First-principles data

TaZrSi₂ (space group Pmc2₁) was studied in r2SCAN, where its calculated band-gap energy equals 0.00 eV.
Within SCAN, SnCdSTe (space group R3m) (lattice fixed to that of PbCdSTe) (remark: doubtful: so small a gap may close between the k-points) is found to have a calculated band-gap energy of 0.02 eV.
GeSi7 (space group C2/m) (+1.5% biaxial strain in the (010) plane, other dimensions held) was studied in GFN1-xTB (tight binding), where its calculated band-gap energy equals 0.32 eV.
In experiments on CaTiO3 (orthorhombic, Pnma), the band gap is 3.6 eV. cubic calcium titanium trioxide (space group Pm3̄m) was studied in PBEsol, where its calculated band-gap energy equals 1.86 eV.